- Zn₂Si (zinc silicide) [Fm-3m, no. 225]: GGA-PBEsol cell volume per atom 16.4 Å³ per atom
- Ag₁₃In₃ intermetallic [Amm2, no. 38], [100] axis strained uniaxially by +1%: r²SCAN longest In bond length in the first coordination shell 3.141 Å, mean ε_trans -0.423 %